{"compound": "Si2CGe", "space_group": "P63mc, no. 186", "system": "N_C, 1 out of 8", "method": "revTPSS", "remark": "doubtful: it includes the strain energy of another functional's geometry", "substitution energy [eV]": 0.15}
{"compound": "Rb5CuSe3", "space_group": "P31m, no. 157", "system": "Sb_Se, 1 out of 9", "method": "HSE06", "calculated widest gap near the Fermi level [eV]": 0.970, "calculated gap between filled and empty levels [eV]": 0.970, "net spin moment of the cell [μB]": 1, "largest spin moment on one atom [μB]": 0.274}
{"compound": "Zr2BC", "space_group": "R-3m, no. 166", "system": "Ta_Zr, 1 out of 14", "method": "PBE", "lattice constant a [Å]": 3.351, "lattice constant c [Å]": 16.77, "mean distance from the doped site to its 6 nearest neighbours [Å]": 2.325, "change in volume per atom [%]": -1.420}
{"compound": "HfZrSe4", "space_group": "P-3m1", "system": "Cl substituting for Se (site 4 of 4), 1 in 24", "method": "HSE06", "remark": "doubtful", "net spin moment of the cell [μB]": 0.500, "largest spin moment on one atom [μB]": 0.125}
{"compound": "In3PAsSb(100) slab", "space_group": "Imm2, no. 44", "system": "t_film = 8.9 Å", "method": "PBE", "calculated band gap [eV]": 0.57}
{"compound": "Ge2SSe", "space_group": "P21/m", "method": "r2SCAN", "remark": "doubtful", "hole mass (harmonic mean over directions) [m_e]": 0.458}
{"compound": "MgZn4O5", "space_group": "R3m, no. 160", "method": "revPBE", "shear modulus (Hill average) [GPa]": 38.15, "Young's modulus (Hill average) [GPa]": 103.4, "elastic constant C11 [GPa]": 192.2, "elastic constant C12 [GPa]": 94.37}
{"compound": "PbHgSTe", "space_group": "R3m, no. 160", "system": "neutral V_S, 32 atoms per supercell, pure elements as reference", "method": "r2SCAN", "defect formation energy [eV]": 1.00}
{"compound": "SrCa2AsBr3", "space_group": "P4/mmm, no. 123", "method": "LDA", "bulk modulus [GPa]": 41}
{"compound": "Ta6CN2", "space_group": "P312, no. 149", "system": "neutral C_N (site 1 of 2), 27 atoms per supercell, pure elements as reference", "method": "PET-OMat-S (machine-learned potential)", "defect formation energy [eV]": 0.97}
{"compound": "MgCd3O4", "space_group": "Amm2, no. 38", "method": "PBEsol", "calculated band gap [eV]": 0.15}
{"compound": "FeCo2", "space_group": "P-6m2", "system": "(11-20) surface, 3.7 Å film", "method": "PBEsol", "work function [eV]": 4.32}
{"compound": "LaScSb", "space_group": "I4/mmm", "system": "neutral Sb vacancy, 30-atom cell", "method": "PBEsol", "mean outward shift of the defect site's first shell of neighbours [Å]": -0.007, "largest shift of a host atom [Å]": 0.039}
{"compound": "MgZn3O4(11-20) slab", "space_group": "P3m1, no. 156", "system": "t_film = 4.9 Å", "method": "PBEsol+D3(BJ)", "remark": "doubtful: it includes the strain energy of another functional's geometry", "surface energy [J/m²]": 1.60}
{"compound": "ilmenite-type LiAsO3", "space_group": "R-3", "system": "Sn substituting for As, 12.5% Sn", "method": "r2SCAN", "net spin moment of the cell [μB]": 1, "largest spin moment on one atom [μB]": 0.088}
{"compound": "Ba2HfZrO6", "space_group": "P4/mmm, no. 123", "system": "P_O (next to 2 Zr), 1 out of 18", "method": "r2SCAN", "net spin moment of the cell [μB]": 1, "largest spin moment on one atom [μB]": 0.335}
{"compound": "Co2NiSi6(100) slab", "space_group": "Immm, no. 71", "system": "t_film = 5.7 Å", "method": "r2SCAN", "remark": "doubtful: it includes the strain energy of another functional's geometry", "surface energy [J/m²]": 1.88}
{"compound": "Sr2HfZrS2O4", "space_group": "I4/m, no. 87", "method": "MACE-MPA-0 (machine-learned potential)", "highest zone-centre vibration of the computed cell [cm⁻¹]": 653.1}
{"compound": "HgZn5S3Se3", "space_group": "P3m1, no. 156", "system": "Al_Zn (site 5 of 5), with 20% aluminum", "method": "PBE+U", "remark": "doubtful", "net spin moment of the cell [μB]": 0.143, "largest spin moment on one atom [μB]": 0.027}
{"compound": "orthorhombic silicon disulfide", "system": "neutral V_Si, 36-atom supercell", "method": "HSE06@PBE", "calculated widest gap near the Fermi level [eV]": 3.447, "calculated gap between filled and empty levels [eV]": 3.447}
{"compound": "AuPdSn2(11-20) slab", "space_group": "P-3m1, no. 164", "system": "t_film = 4.2 Å", "method": "PBE", "mean distance to the nearest neighbour [Å]": 2.719, "distance between the film's outermost nuclei [Å]": 2.936, "shortest distance between two atoms [Å]": 2.693}
{"compound": "CdMnTe2(11-20) slab", "space_group": "P3m1, no. 156", "system": "t_film = 4.5 Å", "method": "PBE", "remark": "not the ground state", "largest spin moment on one atom [μB]": 4.696}
{"compound": "NiAuSn2", "space_group": "P-3m1", "method": "RPBE", "remark": "doubtful: it includes the strain energy of another functional's geometry", "energy of formation [eV per atom]": -0.20}
{"compound": "In4PAs3", "space_group": "Pm, no. 6", "method": "MACE-MPA-0 (machine-learned potential)", "bulk modulus [GPa]": 56}